At the ωB97M-V//ωB97X-D3(BJ) level, O atom loss from the rearranged gas-phase CH₂FO⁺ ion to give CH₂F⁺ (parent molecule: fluoromethoxy radical) (remark: not checked against measurements) shows a dissociation energy at 0 K of 6.20 eV.
At the r²SCAN+rVV10 level, a shorted capacitor of wurtzite Al0.75Sc0.25N (0001) between Zr(0001) electrodes (8 cation planes thick, ordered alloy with zigzag chains of the rarer cation, hcp Zr strained to fit the film, single domain) (remark: not checked against measurements; an interface reacted) shows an out-of-plane zero-field polarization of the structure in the film's middle (counted from the layered hexagonal structure) of 120.9 μC/cm², an electric displacement field in the film's middle of 123.4 μC/cm² and an out-of-plane strain in the film's middle (relative to the bulk at the same in-plane lattice) of 0.4 %.
At the optB88-vdW//r²SCAN+rVV10 level, the reaction O-H* + HfCp(NMe2)3 → O-Hf(C5H5)(NMe2)2* + HNMe2 (HfCp(NMe2)3 = (cyclopentadienyl)tris(dimethylamido)hafnium) at a full inhibitor layer of acetic acid (bound by AcOH + OH* → C2H3O2* + H2O; 3.4 per nm²) on OH-terminated amorphous SiO₂ (4.1 OH nm⁻²) (supercell area of 1.45 nm²) (remark: not checked against measurements; one patch of a glass that a learned potential made; the slab has a lower form) shows a reaction energy (from the separated reactants to the adsorbed products) of -0.45 eV and a reaction energy (from the separated reactants to the separated products) of -0.47 eV.
At the HSE06 + transition-state theory with a kT/h prefactor level, an unsaturated bond on a Si atom bonded to three C atoms, close to the interface of Al₂O₃ on 4H-SiC(0001) (0.8 Å into the 4H-SiC from interface 1, the Si face, (0001), of 4H-SiC against Al2O3, total charge +1, reaction: Si-H + H on an anion → bare Si + H2) (remark: one path at one site in one model; this method missed its lab check) shows a log10 of the zero-point-corrected forward rate per second (at 125 °C) of -6.3 and a log10 of the zero-point-corrected forward rate per second (at 400 °C) of 1.8.